DFT results

formula, case, functional, remark, result
amorphous-Al2O3/bixbyite-In2O3(001) stack, In atom (bonded to 5 O at 2.06 to 2.22 Å and 1 Cl at 2.45 Å; bonded to the added Cl; 4.0 Å into the bixbyite In2O3 from the interface) at an O vacancy with added Cl (charge +1; 2.5 Å into the bixbyite In2O3 from the interface) in a stack, r2SCAN ΔSCF on HSE06 geometries, atoms' shifts narrowly missed their lab check; one small model of the interface; includes a wider rearrangement of the stack, core-level In 3d binding-energy shift (relative to the mean line inside the bixbyite In2O3 without the defect) 0.56 eV
amorphous phase of In-Ga-Zn-O with 3:2:1 cation stoichiometry, "In atom (neighbours O at 2.14, 2.15, 2.16, 2.20, 2.45 and 2.51 Å; nearest metal In at 3.17 Å; 2.19 Å from the defect) at an O vacancy (charge +2; the missing O was bonded to 2 In, 1 Ga and 1 Zn; nearest metals Ga at 2.0 Å, In at 2.1 Å, Zn at 2.2 Å, In at 2.2 Å and In at 3.4 Å)", LAK ΔSCF on r2SCAN geometries, "not checked against measurements; a learned potential made the glass; without the cell's charged background, about 0.2 eV higher per unit of positive charge", "In 3d chemical shift in binding energy, referenced to the average of all In sites in the defect-free film 0.39 eV"
amorphous In-Ga-Zn oxide (In:Ga:Zn = 2:1:3), "In atom (neighbours O at 2.03, 2.05, 2.07 and 2.12 Å; nearest metal In at 3.11 Å; 2.44 Å from the defect) at an O vacancy (charge +2; the missing O was bonded to 2 In and 1 Zn; nearest metals Zn at 2.1 Å, In at 2.4 Å, In at 2.8 Å, Zn at 3.1 Å and Zn at 3.1 Å)", LAK ΔSCF on r2SCAN geometries, "not checked against measurements; a learned potential made the glass; includes a lasting rearrangement of the glass; without the cell's charged background, about 0.2 eV higher per unit of positive charge", "In 3d chemical shift in binding energy, referenced to the average of all In sites in the defect-free film 0.36 eV"
amorphous In-Ga-O with In:Ga = 2:1, "In atom (neighbours O at 2.20, 2.22, 2.29, 2.31 and 2.38 Å; H at 1.90 Å; nearest metal Ga at 3.31 Å; 1.9 Å from the defect) at an O vacancy holding one H (charge +1; as H on metal; the missing O was bonded to 4 In; nearest metals In at 2.2 Å, In at 2.2 Å, In at 2.4 Å, In at 2.6 Å and In at 3.6 Å)", LAK ΔSCF on r2SCAN geometries, "not checked against measurements; a learned potential made the glass; without the cell's charged background, about 0.2 eV higher per unit of positive charge", "In 3d chemical shift in binding energy, referenced to the average of all In sites in the defect-free film 0.58 eV"